Computed values

Calculations on ordered Cs0.5Rb0.5F (P4/mmm) with PBEsol yield an elastic constant C33 of 86.00 GPa, an elastic constant C44 of 4.77 GPa and a νH of 0.328.
Calculations on CaCdPF (P4/nmm) with WC yield an elastic constant C33 of 89.00 GPa, an elastic constant C44 of 26.48 GPa, a νH of 0.300, a longitudinal wave speed cL in a polycrystal of 4.741 km s⁻¹, a polycrystalline shear wave velocity of 2.533 km s⁻¹ and a ΘD (elastic) of 322.7 K.